First-principles data

Q: What does ωB97M-V//ωB97X-D3(BJ) give for gaseous Nb(O)Et3 (name: triethyloxoniobium)?
A: The C(2p) character of the hole left by vertical ionisation is 60 %, the Nb(4d) character of the hole left by vertical ionisation is 17 %, the H(1s) character of the hole left by vertical ionisation is 12 %, the O(2p) character of the hole left by vertical ionisation is 4 % and the rms radius of the hole orbital for vertical ionization is 1.6 angstrom.

Task: estimate the ωB97M-V//ωB97X-D3(BJ) result for gaseous TiCl3(dmp) (name: trichloro(3-dimethylaminopropyl)titanium).
Answer: C(2p) character of the hole left by vertical ionisation 55 %, Ti(3d) character of the hole left by vertical ionisation 23 %, Cl(3p) character of the hole left by vertical ionisation 8 %, H(1s) character of the hole left by vertical ionisation 6 % and rms radius of the hole orbital for vertical ionization 1.7 angstrom